[r²SCAN+rVV10 with HSE06 band edges] rock-salt LaBi(100)/tetragonal PdS(100) contact (remark: this method failed a lab check: a barrier's change between two metals on one substrate): n-type SBH = -0.246 eV, p-type SBH = 1.13 eV
[r²SCAN+rVV10] body-centered tetragonal In(001) on an orthorhombic Ru2Si(001) substrate: separation work = 2.35 J/m², shortest interatomic distance across the interface = 2.58 Å, Φ(In) − Φ(Ru2Si) = -0.667 eV
[r²SCAN+rVV10 with HSE06 band edges] cubic NaCl(100)/tetragonal BaSrTi2O6(110) [perovskite (100)] heterostructure: valence band offset ΔE_v (positive if lower in BaSrTi2O6) = -0.171 eV, conduction band offset ΔE_c (positive if lower in BaSrTi2O6) = 3.21 eV
[r²SCAN+rVV10 with HSE06 band edges] rhombohedral SrCN2(01-12)/orthorhombic Sb2Se3(100) heterostructure, lattice match 2: valence band offset ΔE_v (positive if lower in Sb2Se3) = -0.325 eV, conduction band offset ΔE_c (positive if lower in Sb2Se3) = 2.74 eV